First-principles data

crystal	system	method	remark	E_seg at the most stable site (reference: most stable site in bulk Cu, negative = bound) [eV]
W solute at the Cu Σ5(210)[001] STGB (fcc)	solute coverage 1.17 atoms/nm²	r2SCAN	this method missed its lab check	-0.32